[HSE06] SrCaMgPSb (Cmc21): formation energy = -1.1 eV per atom
[r2SCAN+rVV10] Sr₃Al₂As₄ (C2/c, no. 15): computed widest gap near the Fermi level = 1.507 eV, computed gap between filled and empty levels = 1.507 eV
[PBEsol] rock salt CdSe, Hf incorporated on the Cd sublattice (HfCd), 1 of 16 replaced: density of states within about 0.4 eV of the Fermi level = 0.141 states/eV per atom
[HSE06] Co₂NiPtCu₆ (Pm, no. 6) (remark: doubtful: the cell isn't fully relaxed): density of states within about 0.4 eV of the Fermi level = 0.268 states/eV per atom, spin polarisation near the Fermi level = -16.52 %, largest spin moment on one atom = 2.311 μB, energy of mixing from CoNiCu3 and CoPtCu3 in the R3m structure = -21.86 meV/atom
[AM05] In₂B₂₅P₂₇ (R3m, no. 160), two solute atoms far from each other (remark: doubtful: it includes the strain energy of another functional's geometry): interaction energy of the pair (negative for attraction) = -0.892 eV
[PET-OMat-S (machine-learned potential)] InGaAl₂N₄ (I4̄2m, no. 121), neutral vacant In site (VIn), 40-atom supercell, elemental reference states: formation energy = 5.8 eV
[HSE06] NbW(010) surface (Cmmm, no. 65), 6.8-Å-thick slab: density of states within about 0.2 eV of the Fermi level = 0.729 states/eV per atom
[GAM] ordered In₀.₆Al₀.₄As (C2/m, no. 12): density of states within about 0.4 eV of the Fermi level = 0.472 states/eV per atom
[PBEsol] Ba₂ScIrO₆ (Fm3̄m, no. 225), Br incorporated on the O sublattice (BrO), 1 of 18 replaced (remark: doubtful: the cells may be in different spin or electronic states, so their differences needn't come from the stated change): spin polarisation near the Fermi level = -18.01 %, net spin moment of the cell = 2.541 μB, largest spin moment on one atom = 0.684 μB
[PBEsol+SOC] CaLa₂RuO₆ (P2₁/c, no. 14): largest spin moment on one atom = 1.396 μB, largest orbital moment on one atom, in size = 0.093 μB
[r2SCAN] Sr₃Au₂Sn(110) surface (P4/mmm, no. 123), 8.0-Å-thick slab (remark: doubtful): density of states within about 0.2 eV of the Fermi level = 0.435 states/eV per atom
[r2SCAN] GeSb₂Se₂Te₂(101̄1) surface (R3̄m, no. 166), 7.1-Å-thick slab: surface energy = 0.1 J/m²
[SCAN] NaBeP(112̄0) surface (P6̄m2, no. 187), 14.6-Å-thick slab: electron affinity = 3.3 eV
[PET-OMat-S (machine-learned potential)] Ta₂Nb₂As₇P (P1, no. 1): bulk modulus = 119 GPa
[MS-PBEl] PtVMoSe₆, neutral vacant Se site (Va_Se) (next to 2 Mo and 1 Pt) in a sheet, 27-atom supercell, elemental reference states (remark: doubtful: it includes the strain energy of another functional's geometry): formation energy = 1.4 eV
[HISS] HfNb2TiO8 (Imm2): density of states within about 0.4 eV of the Fermi level = 0.293 states/eV per atom
[HSE06] Mg₃Au₂In (Pmc2₁, no. 26), Sn incorporated on the In sublattice (SnIn), 1 of 4 replaced: substitution energy = 0.2 eV
[HSE06] Ti₃InO (Cmcm, no. 63), neutral vacant O site (VO), simulation box of 30 atoms: density of states within about 0.4 eV of the Fermi level = 0.508 states/eV per atom
[PBEsol] Ti₂Co₃Sn₂ (R3m, no. 160): density of states within about 0.4 eV of the Fermi level = 0.559 states/eV per atom, spin polarisation near the Fermi level = 40.58 %, largest spin moment on one atom = 0.656 μB
[PBEsol] Ba₂AuO₂Cl (R3̄m, no. 166), I incorporated on the Cl sublattice (ICl), 1 of 7 replaced: substitution energy = 1.1 eV
[r2SCAN] TaW2N3 (P3m1), O substituting for N (site 3 of 6), 1 in 24: substitution energy = -1.4 eV
[PBEsol] InAl4AsP4 (Imm2): hole mass (harmonic mean over directions) = 0.415 m_e
[r2SCAN] EuPdGe₃ (I4mm, no. 107): largest spin moment on one atom = 6.841 μB
[r2SCAN+D3(BJ)+SOC] ordered Si₀.₅Sn₀.₅ (Fmmm, no. 69), neutral vacant Sn site (VSn), simulation box of 32 atoms: density of states within about 0.4 eV of the Fermi level = 0.201 states/eV per atom